Simulation summary

Formula & System & Method & Result \\
\hline
polar orthorhombic ZrO$_2$ (space group Pca2_1) with 3.12% of the cations replaced by Al and 3.12% by V & cell and ions relaxed to zero stress, single Zr$_{30}$AlVO$_{64}$ SQS cell & r2SCAN+rVV10 & effective coordination number of Al 5.1; average first-shell bond length of Al 1.939 Å; effective coordination number of Zr 6.5; average first-shell bond length of Zr 2.136 Å; effective coordination number of V 4.8; average first-shell bond length of V 1.841 Å \\
zinc and germanium co-doped zinc blende AlN, 8.33 at.% Zn and 8.33 at.% Ge on the cation sublattice & cell and ions relaxed to zero stress, single Al$_{40}$Zn$_4$Ge$_4$N$_{48}$ SQS cell & r2SCAN+rVV10 & effective coordination number of Al 4.0; average first-shell bond length of Al 1.888 Å; effective coordination number of Ge 4.0; average first-shell bond length of Ge 1.874 Å; effective coordination number of Zn 4.0; average first-shell bond length of Zn 2.015 Å \\